First-principles data

With DFT (PBE), we obtain for a (101)-oriented Ni$_{2}$B surface (I4/mcm, no. 140) (6.4 Å film) (remark: doubtful: it includes the strain energy of another functional's geometry) a specific surface energy of 2.4 J/m². Calculations on AlGa3Sb4 (P-43m) with DFT (PBE) (remark: doubtful: the smearing may have much effect on the result) yield a VRH shear modulus G of 26.42 GPa, an E$_{VRH}$ of 64.69 GPa, a Poisson's ratio (Hill) of 0.224, a hardness (Vickers, empirical estimate) of 3.990 GPa, a v$_{L}$ (polycrystal) of 3.858 km s⁻¹ and a transverse wave speed c$_{T}$ in a polycrystalline solid of 2.300 km s⁻¹. With DFT (PBE), we obtain for the neutral point defect Va$_{\mathrm{Ga}}$ in ordered In$_{0.25}$Ga$_{0.25}$Al$_{0.5}$N (Pm, no. 6) (32-atom cell) an average nearest-neighbor outward relaxation at the defect site of 0.151 Å and a max. displacement of host atoms of 0.284 Å. With DFT (r2SCAN), we obtain for the neutral point defect Va$_{\mathrm{Ge}}$ (site 3 of 3) in Ge$_{3}$Si$_{11}$ (Cm, no. 8) (56-atom cell) an average nearest-neighbor outward relaxation at the defect site of -0.301 Å and a max. displacement of host atoms of 0.435 Å.